First-principles data

With LAK on r2SCAN geometries, we obtain for a Ga atom (neighbours O at 1.85, 1.86, 1.86 and 1.93 Å; nearest metal In at 3.05 Å; 2.41 Å from the defect) at an O vacancy (charge +2; the missing O was bonded to 1 In and 2 Ga; nearest metals Ga at 2.1 Å, In at 2.2 Å, Ga at 2.4 Å, Zn at 3.0 Å and Ga at 3.0 Å) in a-InGaZnO4 obtained at a quenching rate of 270 K ps⁻¹ (remark: such values missed their lab check; a learned potential made the glass; includes a lasting rearrangement of the glass) a nuclear quadrupole coupling constant C_Q of ⁷¹Ga of 33.0 MHz and an electric field gradient asymmetry parameter of 0.17.